Calculations on Fe_Ga in β-Ga2O3 (charge -1, spin 2, on the Ga site with 6 O at a mean 2.00 Å, about Cs symmetry, nucleus: Ga with 4 O at 1.80 to 1.88 Å, 3.28 Å from the atom with the most spin, mean of 2 alike) with DD-PBE0 on HSE06 geometries yield a ⁶⁹Ga quadrupolar coupling constant CQ of -21.9 MHz and a net unpaired spin inside the atomic Voronoi polyhedron of 0.002 electrons.
Calculations on the Li_Ga–Fe_Ga complex in wurtzite GaN (P6_3mc) (charge -1, spin 3, about Cs symmetry, nucleus: Ga with 4 N at 1.93 to 1.95 Å, 3.19 Å from the atom with the most spin, mean of 2 alike) with DD-PBE0 on HSE06 geometries (remark: a state with opposed spins is lower; not HSE06's ground state) yield a ⁶⁹Ga quadrupolar coupling constant CQ of 13.2 MHz and a net unpaired spin inside the atomic Voronoi polyhedron of 0.004 electrons.